{"formula": "Au₆MnPt₂", "sg": "C2/m, No. 12", "xc": "DFT-r2SCAN", "states at the Fermi level [per eV per atom]": 0.28}
{"formula": "Al₃BaIr₂", "sg": "Cmcm, No. 63", "xc": "DFT-r2SCAN", "states at the Fermi level [per eV per atom]": 0.45}